{"formula": "TaLa2O4Cl3", "sg": "Pmmn", "xc": "r2SCAN", "electron density of states mass [m_e]": 4.0, "effective density of conduction states at 300 K [per cm³]": 2e+20, "distance to the next conduction band [eV]": 0.00, "hole mass [m_e]": 5.8, "hole density of states mass [m_e]": 5.3, "effective density of valence states at 300 K [per cm³]": 3e+20}